DFT results

Q: What does harmonic transition-state theory on RPBE//rev-vdW-DF2 give for ligand loss from adsorbed Mo(N(CH₃)₂)4 to adsorbed Mo(N(CH₃)₂)3 plus adsorbed N(CH₃)₂ on the (110) face of molybdenum precovered with 14.3 Al per nm² (slab area 1.75 × 10⁻¹⁴ cm² per cell) (remark: the path may rise further; only an estimate, as no saddle converged; may be too fast, as any rise to the separated fragments isn't counted)?
A: The log10 of the rate constant of the forward reaction in s⁻¹ at 200 °C is 0.3, the log10 of the rate constant of the forward reaction in s⁻¹ at 300 °C is 2.4, the log10 of the rate constant of the forward reaction in s⁻¹ at 400 °C is 3.9 and the common logarithm of the reaction probability per molecule striking the surface from the gas at 300 °C is -14.0.

Q: What does harmonic transition-state theory on RPBE//rev-vdW-DF2 give for the reaction Ni(Me-amd)2* → Ni(Me-amd)* + Me-amd* on Al/Ni-terminated NiAl(110) precovered with 2.4 Me-amd per nm² (1.64 nm² cell, Me-amd: N,N'-dimethylacetamidinate) (remark: an adsorbed state may be short-lived; the barrier may be far too high, as the path may not begin at the reactant's lowest pose; the saddle has no imaginary mode on a rigid slab; may be too fast, as any rise to the separated fragments isn't counted; the reactant is unbound in this method, so this means little)?
A: The log10 of the rate constant of the forward reaction in s⁻¹ at 200 °C is 13.0, the log10 of the rate constant of the forward reaction in s⁻¹ at 300 °C is 13.1 and the log10 of the rate constant of the forward reaction in s⁻¹ at 400 °C is 13.1.

Q: What does harmonic transition-state theory on optB88-vdW//rev-vdW-DF2 give for the reaction CF3C(O)CHC(CF)O* → CF2C(O)CHC(CF)O* + F* on Al/Cu-terminated η2-CuAl(001) (axes b < c < a) (remark: the same calculation in rev-vdW-DF2 missed its lab check on barriers)?
A: The log10 of the rate constant of the forward reaction in s⁻¹ at 200 °C is 10.4, the log10 of the rate constant of the forward reaction in s⁻¹ at 300 °C is 10.7, the log10 of the rate constant of the forward reaction in s⁻¹ at 400 °C is 11.0 and the log10 of the reverse rate coefficient in s⁻¹ per surface site at 300 °C, for unit coverages of the reacting species is -4.5.

Task: estimate the harmonic transition-state theory on optB88-vdW//rev-vdW-DF2 result for the reaction Ti(N(CH3)2)2Cl2* → Ti(N(CH3)2)Cl2* + N(CH3)2* on Si-terminated C54-TiSi2(111) precovered with 13.9 H per nm² (slab area 1.36 × 10⁻¹⁴ cm² per cell) (remark: the same calculation in rev-vdW-DF2 missed its lab check on clean surfaces' barriers; the surface itself rearranges; the layer rearranges into a higher form than its reference, and a lower one may exist; may include a further rebuilding of the surface; getting through the layer probably has a higher barrier; may be too fast, as any rise to the separated fragments isn't counted).
Answer: log10 of the rate constant of the forward reaction in s⁻¹ at 200 °C 2.9, log10 of the rate constant of the forward reaction in s⁻¹ at 300 °C 3.9, log10 of the rate constant of the forward reaction in s⁻¹ at 400 °C 4.6 and log10 of the reactive sticking probability at 300 °C, assuming no blocking by the layer -6.9

Task: estimate the harmonic transition-state theory on RPBE//rev-vdW-DF2 result for the reaction SiH3CH3* → SiH2CH3* + H* on Ni/Si-terminated NiSi(111) precovered with 2.6 Si per nm² (1.16 nm² cell) (remark: the reactant is unbound in this method, so this means little).
Answer: log10 of the rate constant of the forward reaction in s⁻¹ at 200 °C 5.3, log10 of the rate constant of the forward reaction in s⁻¹ at 300 °C 6.3 and log10 of the rate constant of the forward reaction in s⁻¹ at 400 °C 7.0

Q: What does harmonic transition-state theory on rev-vdW-DF2 give for CH₃CH₂CH₂C* dissociation to CH₃CH₂CHC* + H* at the (100) surface of iridium (remark: this method missed its lab check on barriers)?
A: The log10 of the rate constant of the forward reaction in s⁻¹ at 200 °C is 7.4, the log10 of the rate constant of the forward reaction in s⁻¹ at 300 °C is 8.4, the log10 of the rate constant of the forward reaction in s⁻¹ at 400 °C is 9.2 and the log10 of the reverse rate coefficient in s⁻¹ per surface site at 300 °C, for unit coverages of the reacting species is 6.6.

Q: What does harmonic transition-state theory on r²SCAN+rVV10//rev-vdW-DF2 give for the reaction Ru(C6H6)(chd)* → Ru(C6H6)* + chd* on Al-terminated RuAl(100) precovered with 14.9 Al per nm² (1.61 nm² cell, chd: 1,3-cyclohexadiene) (remark: the same calculation in rev-vdW-DF2 missed its lab check on clean surfaces' barriers; the barrier may be too high, as the path starts above the reactants' lowest state; the layer is metastable; no saddle, and the path may rise further; may be too fast, as any rise to the separated fragments isn't counted)?
A: The log10 of the rate constant of the forward reaction in s⁻¹ at 200 °C is -20.3, the log10 of the rate constant of the forward reaction in s⁻¹ at 300 °C is -14.4, the log10 of the rate constant of the forward reaction in s⁻¹ at 400 °C is -10.3 and the common logarithm of the reaction probability per molecule striking the surface from the gas at 300 °C is -24.9.

Q: What does harmonic transition-state theory on optB88-vdW//rev-vdW-DF2 give for CCHCHCHCC* dissociation to CCCHCHCC* + H* at the (100) surface of rhodium (remark: the same calculation in rev-vdW-DF2 missed its lab check on barriers)?
A: The log10 of the rate constant of the forward reaction in s⁻¹ at 200 °C is 7.1, the log10 of the rate constant of the forward reaction in s⁻¹ at 300 °C is 8.1, the log10 of the rate constant of the forward reaction in s⁻¹ at 400 °C is 8.8 and the log10 of the reverse rate coefficient in s⁻¹ per surface site at 300 °C, for unit coverages of the reacting species is 6.8.

Q: What does harmonic transition-state theory on RPBE//rev-vdW-DF2 give for AlH(CH₃)Cl* → AlH(CH₃)* + Cl* on Al/Cu-terminated θ-CuAl₂(101)?
A: The log10 of the rate constant of the forward reaction in s⁻¹ at 200 °C is 11.9, the log10 of the rate constant of the forward reaction in s⁻¹ at 300 °C is 12.1, the log10 of the rate constant of the forward reaction in s⁻¹ at 400 °C is 12.2, the log10 of the reverse rate coefficient in s⁻¹ per surface site at 300 °C, for unit coverages of the reacting species is 11.2 and the common logarithm of the reaction probability per molecule striking the surface from the gas at 300 °C is 0.0.

Task: estimate the harmonic transition-state theory on optB88-vdW//rev-vdW-DF2 result for the decomposition of surface-bound RuF₅ to surface-bound RuF₄ and F on Ru(0001) already carrying 11.8 F adatoms per nm² (slab area 1.02 × 10⁻¹⁴ cm² per cell) (remark: the same calculation in rev-vdW-DF2 missed its lab check on clean surfaces' barriers; an adsorbed state may be short-lived; the barrier may be too high, as the path starts above the reactants' lowest state; may be too fast, as any rise to the separated fragments isn't counted).
Answer: log10 of the rate constant of the forward reaction in s⁻¹ at 200 °C 5.6, log10 of the rate constant of the forward reaction in s⁻¹ at 300 °C 7.1 and log10 of the rate constant of the forward reaction in s⁻¹ at 400 °C 8.2

Q: What does harmonic transition-state theory on optB88-vdW//rev-vdW-DF2 give for the reaction Al(EtCp)(CH3)* → Al(EtCp)* + CH3* on Al/Ir-terminated IrAl(110) (remark: the same calculation in rev-vdW-DF2 missed its lab check on barriers; an adsorbate's ring lies on the surface, and has nearly left its metal; close to its periodic image, so may depend on the cell's size; a lower path, on which other bonds change too, may exist; a much lower path may exist)?
A: The log10 of the rate constant of the forward reaction in s⁻¹ at 200 °C is -7.8, the log10 of the rate constant of the forward reaction in s⁻¹ at 300 °C is -4.4 and the log10 of the rate constant of the forward reaction in s⁻¹ at 400 °C is -2.1.

Task: estimate the harmonic transition-state theory on optB88-vdW//rev-vdW-DF2 result for the reaction SiH2I2* → SiHI2* + H* on Co/Si-terminated CoSi(100) precovered with 0.6 iPr-dad per nm² (1.56 nm² cell, iPr-dad: 1,4-diisopropyl-1,4-diazabutadiene) (remark: the same calculation in rev-vdW-DF2 missed its lab check on clean surfaces' barriers; an adsorbed state may be short-lived; it may split as it lands).
Answer: log10 of the rate constant of the forward reaction in s⁻¹ at 200 °C 10.8, log10 of the rate constant of the forward reaction in s⁻¹ at 300 °C 11.2 and log10 of the rate constant of the forward reaction in s⁻¹ at 400 °C 11.5